[DFT-HSE06] TiPtSi2 (Pmn21), (010) surface, 5.6 Å film: density of states within about 0.2 eV of the Fermi energy = 0.509 states/eV per atom
[DFT-HSE06] Co3AuSn2, slab model of the (10-10) surface, slab thickness of about 11 Å, indexed in the ordered cell, Sn atoms nearest the surface replaced with Si: calculated band gap = 0.00 eV
[BEEF-vdW] MgSn2As2, slab model of the (11-20) surface, slab thickness of about 8 Å, indexed in the ordered cell, Sn atoms nearest the surface replaced with Ge: conduction band minimum below the vacuum level = 4.81 eV
[DFT-PBEsol] rock-salt NpTe, iodine replacing tellurium, on 1 of 16 sublattice sites: density of states within about 0.4 eV of the Fermi energy = 3.416 states/eV per atom, spin polarization near the Fermi level = 86.38 %, M_tot per cell = 71.37 μ_B, highest spin magnetic moment among all atomic sites = 3.899 μ_B
[optB88-vdW] MgCd2Hg2Te5 (Imm2), (010) surface, 4.6 Å film: conduction band minimum below the vacuum level = 3.59 eV
[mBEEF] cubic Fe3Si (Fm-3m, #225), molybdenum replacing iron (next to 4 Fe and 4 Si), doped with 16.7% molybdenum: density of states within about 0.4 eV of the Fermi energy = 0.729 states/eV per atom, spin polarization near the Fermi level = -16.57 %, M_tot per cell = 10.09 μ_B, highest spin magnetic moment among all atomic sites = 2.375 μ_B
[DFT-r2SCAN] Pb2AuI7 (P-1), (100) surface, 4.3 Å film: conduction band minimum below the vacuum level = 5.22 eV
[DFT-r2SCAN] tetragonal Hf2TaAu (P4/mmm, #123), neutral vacant tantalum site, supercell size: 32 atoms: density of states within about 0.4 eV of the Fermi energy = 0.831 states/eV per atom
[SevenNet-l3i5 (machine-learned potential)] orthorhombic Ag3Pd3Cd2 (Fmmm, #69): enthalpy of formation = -0.23 eV per atom
[DFT (LDA)] alpha-Mg2C3: bulk elastic modulus = 96 GPa [measured: Mg2C3 (β, monoclinic, C2/m): bulk modulus = 103 GPa]
[MACE-MPA-0 (machine-learned potential)] PtRh3Al4 (Im-3m) (remark: doubtful: the cell is unstable against strain in DFT): bulk elastic modulus = 195 GPa
[DFT (LDA)] Ni3B (Cmcm), (100) surface, 5.4 Å film: calculated band gap = 0.00 eV [measured: bulk Ni3B (Pnma): band gap = 0 eV (a metal, no gap)]